Calculated properties

NaCl-type protactinium mononitride, neutral C interstitial (C<sub>i</sub>), supercell size: 32 atoms; PBEsol; density of states within about 0.4 eV of the Fermi energy: 0.882 states/eV per atom
rhombohedral Ir1 Ru1 (11-20) surface in R-3m, 8.1 Å thick film; revPBE (remark: doubtful: it includes the strain energy of another functional's geometry); surface energy σ: 2.76 J m⁻²
cubic barium zinc tungstate (Ba<sub>2</sub>ZnWO<sub>6</sub>) in Fm-3m, neutral Ba vacancy (VBa), supercell size: 40 atoms, reference: pure elements; PBE (remark: doubtful: it includes the strain energy of another functional's geometry); defect formation energy: 9.16 eV
alpha-quartz germanium(IV) oxide; HSE06@PBE; theoretical E<sub>g</sub>: 5.27 eV; vs measured: band gap = 6.6 eV (hexagonal, quartz type)
monoclinic Dy2 Nb1 O8 Ta1 in P2; MACE-MPA-0 (machine-learned potential); G<sub>H</sub>: 64.36 GPa; Young's modulus (Voigt–Reuss–Hill average): 168.6 GPa; maximum phonon frequency at Γ (simulation cell): 768.2 1/cm; E<sub>mix</sub> (ref. DyTaO<sub>4</sub> and DyNbO<sub>4</sub>, both P2/c): 0.836 meV atom⁻¹; Poisson's ratio (Voigt–Reuss–Hill average): 0.310; speed of sound (longitudinal, polycrystalline): 5.410 km/s
rhombohedral Fe1 Pd1 Si4 in R-3m; SevenNet-l3i5 (machine-learned potential); G<sub>H</sub>: 17.39 GPa; Young's modulus (Voigt–Reuss–Hill average): 50.08 GPa; c<sub>11</sub>: 157.9 GPa; c<sub>12</sub>: 136.4 GPa; c<sub>13</sub>: 119.2 GPa; c<sub>33</sub>: 179.1 GPa
Mg6As2BiSb in Fmm2; PET-MAD-S 1.6 (machine-learned potential); G<sub>H</sub>: 25.93 GPa; Young's modulus (Voigt–Reuss–Hill average): 64.24 GPa; maximum phonon frequency at Γ (simulation cell): 322.9 1/cm; E<sub>mix</sub> (ref. Mg<sub>3</sub>AsSb and Mg<sub>3</sub>AsBi, both Pm): 0.222 meV atom⁻¹
tetragonal tungsten silicide (001) surface, 11.7 Å thick film; r2SCAN+SOC; density of states within about 0.2 eV of the Fermi energy: 0.368 states/eV per atom
cubic Al4 As1 Sb3 in P-43m; PBE0@PBE; theoretical E<sub>g</sub>: 1.96 eV
tetragonal C2 Si1 Sn1 (110) surface in I-42d, 8.4 Å thick film; PBE; surface energy σ: 2.30 J m⁻²
Cr1 Nb1 S2 Se2, isolated sheet; PBEsol; net spin moment: 0.39 μ_B/atom
cubic Al4 Mg1 O8 Zn1 in F-43m; PBEsol; average electron effective mass: 0.36 m0
orthorhombic Br1 Cl3 K2 Pd1 in Amm2; HSE06 (remark: doubtful: it includes the strain energy of another functional's geometry); E<sub>mix</sub> (ref. K<sub>2</sub>PdBr<sub>4</sub> and K<sub>2</sub>PdCl<sub>4</sub>, both P4/mmm): 1.358 meV atom⁻¹
GePb3C3Sn in Pmm2; r2SCAN; enthalpy of formation: 1.06 eV atom⁻¹
ReSnS2Te2 in Imm2, As substituting for Te (3-fold site), 25% As; PBEsol; density of states within about 0.4 eV of the Fermi energy: 0.377 states/eV per atom
Al5P3As2 in R3m, Ge substituting for As (site 1 of 2), 1 in 8; PET-OMat-S+D3(BJ) (machine-learned potential); substitution energy E<sub>sub</sub>: 1.76 eV